formula; symmetry; case; theory; separation of the germanium–phosphorus neighbours most extended by the load at 12.5% applied tensile strain [Å]; separation of the germanium–phosphorus neighbours most extended by the load at 15% applied tensile strain [Å]; separation of the germanium–phosphorus neighbours most extended by the load at 17.5% applied tensile strain [Å]; separation of the germanium–phosphorus neighbours most extended by the load at 20% applied tensile strain [Å]
Ge; Fd-3m; ordered alloy formed by replacing 1 out of every 16 Ge atoms with P, charge-neutral Ge15P cell with R3m symmetry, under [111] uniaxial tensile stress, remaining stresses zero; r²SCAN; 2.870; 3.009; 3.191; 3.432